* gas-phase dissociative ionization e⁻ + SiMe3(OCH2CF3) → SiMe3 + OCH2CF3⁺ (rearranged) + 2 e⁻: ωB97M-V//ωB97X-D3(BJ) (remark: not checked against measurements) thermochemical threshold energy at 0 K 13.00 eV
* the gas-phase dissociative electron attachment e⁻ + SiF3(OPh) → SiF3⁻ + OPh: PBE0-D3(BJ)//ωB97X-D3(BJ) (remark: not checked against measurements) thermochemical threshold energy at 0 K 2.04 eV
* reaction N2H(g) + e⁻ → NH⁻(g) + N(g), parent molecule: diazenyl radical: ωB97M-V//ωB97X-D3(BJ) (remark: not checked against measurements; the neutral has a lower form) thermochemical threshold energy at 0 K 5.75 eV
* gas-phase dissociative ionization e⁻ + In(OMe) → In⁺ + OCH3 + 2 e⁻: ωB97M-V//ωB97X-D3(BJ) (remark: not checked against measurements) thermochemical threshold energy at 0 K 9.11 eV